Calculated properties

scalar-relativistic LDA run on isolated neutral Na–Tl diatomic system, lowest-lying state found, measured from the free-atom dissociation limit (remark: not checked against measurements; lacks spin-orbit coupling, which matters here) finished: interaction energy (2.6 Å apart) = -0.695 eV, interaction energy (2.8 Å apart) = -0.956 eV